Computed values

Formula  Case  Functional  Remark  log10(k_Eyring/s⁻¹) per bond at 80 °C with 1 mol/L etchant
reaction in which aqueous F⁻ cleaves the Ge-H bond of GeF3-H  3 added explicit waters, c(etchant) = 1 mol/L, along the associative path  DLPNO-CCSD(T)/CBS//B3LYP-D4 plus ωB97M-V/SMD solvation  this method missed its lab check; the change with temperature is unreliable; ωB97M-V's barriers for Ge and SiGe are far above those from measured etch rates  -3.4